Simulation summary

We ran GFN1-xTB (tight binding) on trigonal NbSSe₃W (space group P3m1) (-2% biaxial strain in the (0001) plane) and found that its density of states N(E) averaged over approximately EF ± 0.2 eV is 0.817 states/eV per atom, its ΔE vs. the undeformed cell is 6.550 meV per atom and its average of the two in-plane principal stresses (tension taken as positive) is -2.866 GPa.
We ran GGA-PBEsol on monoclinic AlCu₃In₂O₆ (space group C2/m) (+3% biaxial strain in the (001) plane, other dimensions held) and found that its average of the two in-plane principal stresses (tension taken as positive) is 10.07 GPa.